{"compound": "rhombohedral Ge3Si7", "space_group": "R3m", "method": "GFN1-xTB (tight binding)", "hole conductivity effective mass (directional harmonic mean) [mₑ]": 0.207, "arithmetic mean of the Voigt and Reuss shear moduli [GPa]": 42.83, "polycrystalline Young's modulus (Hill) [GPa]": 109.2, "elastic stiffness c11 [GPa]": 144.5, "elastic stiffness c12 [GPa]": 52.82}